Simulation summary

According to HSE06-D3(BJ)//r2SCAN+rVV10 with a CCSD(T) cluster correction, the reaction O-H* + B(OMe)3 → O-B(OMe)2* + MeOH (first ligand exchange) on α-cristobalite SiO2(101) with 4.9 single silanols per nm² (1.63 nm² cell) (remark: r2SCAN+rVV10 missed its lab check on barriers) has a ΔE‡ relative to the adsorbed reactants of 1.28 eV, a saddle-point energy relative to the reactant asymptote of 0.34 eV, a reverse activation energy relative to the adsorbed products of 1.10 eV and an overall ΔE‡ including the desorption step (greatest rise from any state to any that follows it) of 1.28 eV.